Calculated properties

According to PBEsol, Si: the Si(001) surface with 2 Cl and 1 Si added, structure b8b3fd has an energy relative to the starting structure of -0.32 eV.